Simulation summary

r2SCAN meta-GGA predicts that CsPt5SnTe2 [P4/mmm] has an E_surf for the lowest-energy termination of the most easily formed face of 0.27 J m-2.

r2SCAN meta-GGA predicts that TaLu5N6 [C2/m] has an E_surf for the lowest-energy termination of the most easily formed face of 1.37 J m-2 and a work function Φ for the most stable facet and termination of 1.80 eV.

r2SCAN meta-GGA gives Ho4Si3B8 [P4/mbm] (element: Si) an E_surf for the lowest-energy termination of the most easily formed face of 0.97 J m-2.

r2SCAN+rVV10 predicts that BaSc4Ru2Ge [Cmcm] has an E_surf for the lowest-energy termination of the most easily formed face of 0.35 J m-2 and a work function Φ for the most stable facet and termination of 2.23 eV.

DFT (PBEsol) gives GaY5S4 [Cmcm] an E_surf for the lowest-energy termination of the most easily formed face of 0.67 J m-2 and a work function Φ for the most stable facet and termination of 2.48 eV.

r2SCAN meta-GGA gives Al5Ag7La [Imm2] an E_surf for the lowest-energy termination of the most easily formed face of 0.72 J m-2, a work function Φ for the most stable facet and termination of 4.11 eV and a proportion of aluminum on the lowest-energy crystal face as viewed from above of 59 %.

r2SCAN+rVV10 predicts that BaLa11Sb4Te8 [P4/mmm] has an E_surf for the lowest-energy termination of the most easily formed face of 0.48 J m-2 and a work function Φ for the most stable facet and termination of 2.01 eV.

r2SCAN meta-GGA predicts that Sc4GeS2 [Cmcm] has an E_surf for the lowest-energy termination of the most easily formed face of 0.91 J m-2 and a work function Φ for the most stable facet and termination of 3.46 eV.